Simulation summary

- α-cristobalite SiO2(101) with 4.9 single silanols per nm², band of the O-H stretch of weakly hydrogen-bonded OH bonded to In and Si (one mode per cell) at the reacting site after the step O-SiMe3* + InMe3 → O-InMe2* + SiMe4 (earlier: SiMe3(NMe2) binds at O-H and loses NMe2 as HNMe2), 1.6 nm² cell: r2SCAN+rVV10 (remark: such values missed their lab check in r2SCAN+rVV10; the product may have lower forms; rough for a hydrogen-bonded group) anharmonic wavenumber (Morse estimate) 3399 cm-1